With DFT-PBEsol, we obtain for Ta-site W in Ta2Fe3Ni (R-3m) (1 in every 8 substituted) a density of states within about 0.4 eV of the Fermi energy of 1.075 states/eV per atom, a spin polarization near the Fermi level of 8.40 %, a net spin magnetisation per cell of 12.06 Bohr magnetons and a max. atomic spin moment m_s of 1.267 Bohr magnetons.
Calculations on In-site Te in rocksalt InP (Fm-3m) (1 in every 27 substituted) with DFT-PBEsol yield a ΔE_sub of 0.45 eV.
With DFT-r2SCAN, we obtain for Pd2Hf3Si4 (C2/m) an E_f of -0.75 eV atom⁻¹.
With HISS, we obtain for a (11-20)-oriented surface of TaW2MoP4 (P-6m2) (6.5 Å thin film) a theoretical band-gap energy of 0.00 eV.